First-principles data

rev-vdW-DF2//r2SCAN+rVV10 gives the Au(111) surface carrying 3.4 adsorbed chlorine atoms per nm², with no termination before adsorption (surface area of 0.87 nm² per cell) (remark: r2SCAN+rVV10 missed its lab check on level shifts) an electronic work function of 5.88 eV and a change in work function from the unmodified surface of 0.43 eV.